CdCl2-type CoCl2 (space group R-3m), sheet, 2 layers; HSE06; maximum atom-resolved spin moment: 2.677 Bohr magnetons
GaAl3As2Sb2 (space group Pm); PET-OMAD-S+D3(BJ) (machine-learned potential); average volume per atom: 24.9 Å^3/atom
Mg3YPd4 (space group P4/mmm), Lu-for-Y substitution, 1 in 4; r²SCAN; substitutional energy: -0.19 eV
Fe3O4 (space group Amm2), Bi-for-Fe substitution (site 1 of 2), 1 in 18; SOGGA; density of states within about 0.4 eV of the Fermi energy: 0.618 states/eV per atom; spin polarization near the Fermi level: -7.44 %; net spin magnetisation per cell: 5.078 Bohr magnetons; maximum atom-resolved spin moment: 3.663 Bohr magnetons
La6Au3Cd2Cu10Sn9 (space group P2), far pair; r²SCAN; minimum Cd–Cd separation: 6.347 Å
In2Ga4PSb5 (space group P3m1); PBEsol; computed energy gap between occupied and unoccupied states: 0.000 eV
Heusler FeCo2Ga, Sc-for-Fe substitution, 1 in 8; r²SCAN; density of states within about 0.4 eV of the Fermi energy: 0.467 states/eV per atom; spin polarization near the Fermi level: -15.54 %; net spin magnetisation per cell: 36.42 Bohr magnetons; maximum atom-resolved spin moment: 2.937 Bohr magnetons
Ag3Al (space group C2/c); r²SCAN; lattice parameter a: 10.03 Å; b-axis lattice constant: 5.656 Å; c: 5.094 Å